First-principles data

Calculations on a free-standing (100) film of 6 cation layers cut from polar orthorhombic (Pca21) Hf0.5Zr0.5O2 (polar axis c, Hf and Zr in alternate planes, with 4 H2O taken up on each face per 26 Å² cell) with r2SCAN+rVV10 (remark: not checked against measurements) yield a mean cation Bader charge in cation layer 1 (counted from the polarization's positive face) of 2.69 e, a mean cation Bader charge in cation layer 2 (counted from the polarization's positive face) of 2.67 e, a mean cation Bader charge in cation layer 3 (counted from the polarization's positive face) of 2.67 e, a mean cation Bader charge in cation layer 4 (counted from the polarization's positive face) of 2.67 e, a mean cation Bader charge in cation layer 5 (counted from the polarization's positive face) of 2.67 e and a mean cation Bader charge in cation layer 6 (counted from the polarization's positive face) of 2.69 e. With r2SCAN+rVV10, we obtain for a free-standing (011) film of 8 cation layers cut from polar orthorhombic (Pca21) ZrO2 (polar axis c, at +3% biaxial strain, bare, faces named by its polarization as cut) (remark: not checked against measurements; the film left that phase as it relaxed, and what it became depends on the search) a mean cation Bader charge in cation layer 1 (counted from the polarization's positive face) of 2.62 e, a mean cation Bader charge in cation layer 2 (counted from the polarization's positive face) of 2.64 e, a mean cation Bader charge in cation layer 3 (counted from the polarization's positive face) of 2.66 e, a mean cation Bader charge in cation layer 4 (counted from the polarization's positive face) of 2.66 e, a mean cation Bader charge in cation layer 5 (counted from the polarization's positive face) of 2.66 e and a mean cation Bader charge in cation layer 6 (counted from the polarization's positive face) of 2.66 e. With r2SCAN+rVV10, we obtain for a free-standing α-Al2O3(01-12) slab (corundum, R-3c) with 8 cation layers (reference cell for hkl: 4.8 × 4.8 × 13.0 Å, adsorbate loading per face: 3 H2O per 24 Å²) (remark: not checked against measurements) a mean cation Bader charge in cation layer 1 (counted from the surface, mean of both faces) of 2.52 e, a mean cation Bader charge in cation layer 2 (counted from the surface, mean of both faces) of 2.52 e, a mean cation Bader charge in cation layer 3 (counted from the surface, mean of both faces) of 2.52 e and a mean cation Bader charge in cation layer 4 (counted from the surface, mean of both faces) of 2.52 e. With r2SCAN+rVV10, we obtain for a c-HfO2 (110) slab in vacuum (Fm-3m, 8 cation layers) (adsorbate-free) (remark: not checked against measurements; the film left that phase as it relaxed, and what it became depends on the search) a mean cation Bader charge in cation layer 1 (counted from the surface, mean of both faces) of 2.60 e, a mean cation Bader charge in cation layer 2 (counted from the surface, mean of both faces) of 2.63 e, a mean cation Bader charge in cation layer 3 (counted from the surface, mean of both faces) of 2.64 e and a mean cation Bader charge in cation layer 4 (counted from the surface, mean of both faces) of 2.66 e.